Calculated properties

Task: estimate the GGA-PBEsol result for GaInAs2 [P3m1].
Answer: volume 25 Å3/atom

Task: estimate the GFN1-xTB (tight binding) result for Mo3NbS8 [Imm2].
Answer: DOS within ~0.4 eV of EF 0.329 states/eV per atom

Task: estimate the HSE06@PBE result for a (010) slab of AlGaInP3 [Imm2] (d_slab = 4.0 Å).
Answer: IP 6.0 eV

Task: estimate the GGA-PBEsol result for CdZn3O4 [P-43m] (remark: doubtful: the gap is so narrow that the bands may be inverted).
Answer: mh* (harmonic average over directions) 0.165 m_e

Q: What does WC give for a sheet of NbSSe?
A: The DOS within ~0.4 eV of EF is 0.698 states/eV per atom.

Task: estimate the GGA-PBE result for a (111) slab of Cd3Nb [Pm-3m] (d_slab = 12.2 Å).
Answer: DOS within ~0.2 eV of EF 1.044 states/eV per atom

Q: What does GGA-PBEsol give for N_O (next to 1 W) in MoWO6 [P4cc] (1 in every 24 substituted)?
A: The maximum site-projected spin moment is 0.414 μB.

Task: estimate the GGA-PBEsol result for a neutral O vacancy (site 2 of 2) in SiO2 [Pna21] (24-atom cell).
Answer: computed largest Eg near the Fermi energy 5.557 eV and computed electronic gap between occupied and empty levels 5.557 eV
When undoped SiO2 (amorphous) is measured, the band gap is 9.3 eV (photoconductivity).

Task: estimate the GGA-PBEsol result for a (100) slab of Hf6CN5 [C2/m] (d_slab = 20.3 Å).
Answer: E_vac − EF 2.3 eV

Task: estimate the PET-OMat-S (machine-learned potential) result for NiFeB2 [Pmn2_1].
Answer: volume 8 Å3/atom

Task: estimate the revPBE result for a (010) slab of gold monoselenide (AuSe) [C2/m] (d_slab = 7.5 Å) (remark: doubtful: it includes the strain energy of another functional's geometry).
Answer: E_surf 0.7 J/m²

Q: What does MS2 give for TiWTaC3 [Pm]?
A: The DOS within ~0.4 eV of EF is 0.356 states/eV per atom.